First-principles data

Formula & Space group & Functional & Remark & Bulk modulus K [GPa] \\
\hline
Co4 Fe5 Ni1 & P4/mmm & SevenNet-l3i5 (machine-learned potential) & doubtful: it relaxed to a cell whose proportions differ from the given one's by over 8% & 137 \\
Hf1 La2 O7 Zr1 & Imma & r2SCAN & - & 173 \\
Al1 In2 O6 Sc1 & R3 & PBEsol & - & 184 \\
pyrite-type NiAs2 & - & r2SCAN & - & 127 \\